Computed values

A (11-20) film of NaTiS2 (about 10 Å thick, with Ag for the outermost Na) was studied in GGA-PBEsol, where its D(E) averaged from about 0.2 eV below to about 0.2 eV above EF equals 0.541 states/eV per atom.

The Mg_Ir defect in cubic Nb3Ir in Pm-3n, #223 (1 in 8) was studied in r²SCAN, where its substitution energy equals 3.06 eV.

Within PBEsol+D3, a (010)-oriented surface of orthorhombic AgInSe2 (12.8 Å film) is found to have an E_vac − E_VBM of 5.50 eV.

Within HISS, the Pb_In defect (12-fold site) in tetragonal YbCoIn5 in P4/mmm, #123 (1 in 20) (remark: doubtful) is found to have a D(E) averaged from about 0.4 eV below to about 0.4 eV above EF of 0.313 states/eV per atom.

Within r²SCAN, orthorhombic Ti5Pt3 in Cmmm, #65 is found to have a lattice constant a of 7.845 Å, a lattice parameter b of 8.212 Å and a lattice parameter c of 3.916 Å.

A (10-10)-oriented surface of trigonal Au5CuSn6 in P-31m, #162 (19.3 Å film) was studied in GGA-PBEsol (remark: doubtful), where its D(E) averaged from about 0.2 eV below to about 0.2 eV above EF equals 0.414 states/eV per atom.

Within vdW-DF3-opt1, the Sn_Zn defect (site 2 of 2) in 4H-ZnS in P6_3mc, #186 (1 in 16) (remark: doubtful: it includes the strain energy of another functional's geometry) is found to have a substitution energy of 2.27 eV.

The Co_Fe defect in tetragonal FeNi6Ge in P4/mmm, #123 (1 in 4) was studied in r2SCAN+rVV10 (remark: doubtful: it includes the strain energy of another functional's geometry), where its substitution energy equals 0.67 eV.

The neutral Va_Sb defect (site 4 of 6) in rhombohedral In7AsSb6 in R3m, #160 (42-atom cell) was studied in r2SCAN+D3(BJ), where its D(E) averaged from about 0.4 eV below to about 0.4 eV above EF equals 0.125 states/eV per atom.

Within r²SCAN, F substituting for N in La7BiSb2N2 in I4/mmm (25% F) is found to have a D(E) averaged from about 0.4 eV below to about 0.4 eV above EF of 0.847 states/eV per atom.

A thin (001)-oriented layer of ScAs (about 14 Å thick, with Y for the outermost Sc) was studied in r2SCAN+SOC, where its calculated bandgap energy equals 0.00 eV.

Within MACE-MPA-0 (machine-learned potential), the neutral Va_Bi defect in rhombohedral BiGaSnTe in R3m, #160 (28-atom cell, from the pure elements) (remark: doubtful: it includes the strain energy of another functional's geometry) is found to have a ΔEf of 0.19 eV.

Within vdW-DF2, the neutral Va_Au defect in tetragonal Mg2Au2Ag in P4/mbm, #127 (30-atom cell, from the pure elements) is found to have a ΔEf of 1.05 eV.

monoclinic Ag3MnF7 in Cm, #8 was studied in PET-OMat-S (machine-learned potential), where its Voigt–Reuss–Hill shear modulus equals 9.12 GPa, its Hill-averaged Young's modulus equals 24.80 GPa, its Poisson's ratio (Voigt–Reuss–Hill average) equals 0.359, its polycrystalline longitudinal sound velocity equals 2.837 km/s, its S-wave velocity of the polycrystalline material equals 1.329 km/s and its elastic Debye temperature θD equals 180.8 K.

V3Te in Pm-3n was studied in LDA, where its D(E) averaged from about 0.4 eV below to about 0.4 eV above EF equals 0.669 states/eV per atom.

Within r2SCAN+SOC, the P_S defect in orthorhombic Cu2GeS2Te in Imm2, #44 (1 in 10) (remark: doubtful: it includes the strain energy of another functional's geometry) is found to have a substitution energy of 1.01 eV.